Calculated properties

Ti2N2O [No. 36] / WC / effective mass of electrons: 0.94 m_e
LaIn3 [No. 221] / MACE-MPA-0 (machine-learned potential) / longitudinal acoustic velocity (polycrystalline average): 3.496 km/s / transverse elastic wave velocity in the polycrystal: 2.052 km/s / Debye temperature from elastic constants: 224.3 K; vs experiment: Debye temperature = 170 K (AuCu3 type, calorimetric, fit to heat capacity over 7-300 K)
wurtzite gallium monoarsenide [No. 186], -2.4% biaxial strain in the (0001) plane / PBE+D3(BJ) / total energy per atom referenced to zero strain: 14.31 meV/atom / average in-plane stress (tensile positive): -4.285 GPa
Ga2AlPAs2 [No. 156], +1.2% uniaxial strain along [0001] / PW91 / total energy per atom referenced to zero strain: 1.305 meV/atom / longitudinal stress in uniaxial tension (+) or compression (−): 1.544 GPa